Simulation summary

missing oxygen atom in amorphous In-Ga oxide with an In-to-Ga atomic ratio of 1:1 (mean over sites, E_F = E_CBM, vs. ½O₂) was studied in DD-PBE0 (remark: a learned potential made the glass; not checked against measurements; some of its traps are shallow in r2SCAN, and may ionise in a larger cell), where its formation energy (charge 0) equals 3.63 eV.

Within rev-vdW-DF2, CH₃O* on F-precovered Mo(110), 10.7 F nm⁻² (1.12 nm² surface supercell) (remark: this method missed its lab check on clean surfaces; the layer has a lower arrangement that the search missed) is found to have a formation energy (against CH4(g), H2O(g) and H2(g)) of -0.52 eV and a change in adsorption energy from the clean surface (positive if weaker) of 0.01 eV.

Within HISS, the N_O defect in a-In-Ga-O (In/Ga = 2/1) (O site originally coordinated by Ga (1.90 Å) and two In (2.03, 2.18 Å), E_F at the CBM, referenced to ½N₂ and ½O₂) (remark: a learned potential made the glass; not checked against measurements, and a related check on crystals missed; a single hole may be bound too weakly; one site in one model) is found to have a formation energy (charge 0) of 4.82 eV.

Within optB88-vdW//rev-vdW-DF2, adsorbed Rh(cyclo-C(CHCH₃)CHCHCHCH) on the (211) facet of rhodium (remark: the same calculation in rev-vdW-DF2 missed its lab check) is found to have a formation energy (against Rh(s), CH4(g) and H2(g)) of 4.96 eV.

one added water molecule (whole or as two hydroxyls) in amorphous In-Zn oxide (In:Zn = 1:1) (mean over sites beside voids, Fermi level at the conduction band minimum, against water vapour) was studied in HSE06 (relaxed in HSE06) (remark: a learned potential made the glass; not checked against measurements, and a related check on crystals missed; without dispersion), where its formation energy (charge 0, as two hydroxyls) equals -0.88 eV and its formation energy (charge 0, as a whole molecule) equals -0.22 eV.

Within HISS, V_O near the Al₂O₃/4H-SiC(0001) interface (4.3 Å into the amorphous Al2O3 from interface 2, the C face, (000-1), of 4H-SiC against Al2O3, at a site bonded to 3 Al, Fermi level at the VBM of 4H-SiC, against O2 molecules) (remark: one site in one model; not checked against measurements) is found to have a formation energy (charge +1) of 4.09 eV and a formation energy (charge 0) of 5.98 eV.

Within HSE06 (relaxed in HSE06), interstitial fluorine in amorphous indium gallium zinc oxide (In:Ga:Zn = 2:2:1) (fluoride site at q = -1, bond lengths F–In 2.20 and 2.28 Å, F–Zn 2.29 Å, E_F at the CBM, relative to ½F₂) (remark: a learned potential made the glass; not checked against measurements; one site in one model) is found to have a formation energy (charge -1) of -2.94 eV.

Within r2SCAN+rVV10//rev-vdW-DF2, CH₃N/PtSi(011), Si-terminated, axes b < a < c (remark: the same calculation in rev-vdW-DF2 missed its lab check; the surface itself rearranges) is found to have a formation energy (against CH4(g), NH3(g) and H2(g)) of 1.05 eV.

Within rev-vdW-DF2, CCCC on the γ-TiAl(110) surface terminated by Al (remark: this method missed its lab check) is found to have a formation energy (against CH4(g) and H2(g)) of 5.54 eV.

Within DFT-r2SCAN, the F_O defect in a-In-Ga-Zn-O with a cation ratio of In:Ga:Zn = 1:4:1 (O site, bond lengths before defect formation: 1.82 Å to Ga, 1.96 Å to Zn, 2.08 Å to In, ε_F at CBM, vs. ½F₂ and ½O₂) (remark: a learned potential made the glass; not checked against measurements; one site in one model) is found to have a formation energy (charge +1) of -0.69 eV and a formation energy (charge -1) of 0.30 eV.

adsorbed Ir(CH₂CHCH₂)₂(CH₂CCH₂) on Ir(111) was studied in rev-vdW-DF2 (remark: this method missed its lab check), where its formation energy (against Ir(s), CH4(g) and H2(g)) equals 6.98 eV.

SiCl2OCH3 adsorbed on Si-terminated NbSi2(10-12) was studied in r2SCAN+rVV10//rev-vdW-DF2 (remark: the same calculation in rev-vdW-DF2 missed its lab check), where its formation energy (against CH4(g), H2O(g), SiH4(g), HCl(g) and H2(g)) equals -2.72 eV.

the H interstitial near the interface between HfO₂/SiO₂ and Si₀.₇₅Ge₀.₂₅(001) strained to Si (0.6 Å into the amorphous SiO2 from interface 4, the lower (001) face of Si0.75Ge0.25 against SiO2, bonded to 2 Si at charge +1, bonded to 1 Si at charge -1, Fermi level at the VBM of Si0.75Ge0.25, against H2 molecules) was studied in DFT-HSE06 (remark: one site in one model; its depth differs with its charge; not checked against measurements), where its formation energy (charge +1) equals 0.97 eV and its formation energy (charge -1) equals 1.83 eV.

Within r2SCAN+rVV10//rev-vdW-DF2, Ru(Me-amd)(CO) adsorbed on Ru(10-15) (Me-amd: N,N'-dimethylacetamidinate) (remark: the same calculation in rev-vdW-DF2 missed its lab check) is found to have a formation energy (against Ru(s), CH4(g), NH3(g), H2O(g) and H2(g)) of 3.72 eV.

Mo(CO) adsorbed on the Mo/N-terminated (001) surface of β-Mo₂N was studied in RPBE//rev-vdW-DF2 (remark: the same calculation in rev-vdW-DF2 missed its lab check), where its formation energy (against Mo(s), CH4(g), H2O(g) and H2(g)) equals 3.30 eV.

CHOH on the Al/Rh-terminated (110) surface of RhAl was studied in optB88-vdW//rev-vdW-DF2 (remark: the same calculation in rev-vdW-DF2 missed its lab check), where its formation energy (against CH4(g), H2O(g) and H2(g)) equals 1.63 eV.